Simulation summary

With HISS, we obtain for F-decorated O vacancy near the interface of amorphous HfO$_{2}$ on amorphous SiO$_{2}$ (5.5 angstroms inside the SiO$_{2}$ (amorphous) from interface 1) (remark: one site in one model; shallow levels aren't counted) a stable charge with the Fermi level at the VBM of amorphous HfO2 of 1 e and a stable charge with the Fermi level at the CBM of amorphous HfO2 of -1 e. With HSE06 hybrid DFT, we obtain for near-interface oxygen vacancy in a-HfO$_{2}$/a-Al$_{2}$O$_{3}$ (5.5 angstroms inside the HfO$_{2}$ (amorphous) from interface 1) (remark: one site in one model; shallow levels aren't counted; a lower structure may be missing) a stable charge with the Fermi level at the VBM of amorphous HfO2 of 2 e and a stable charge with the Fermi level at the CBM of amorphous HfO2 of 0.00 e.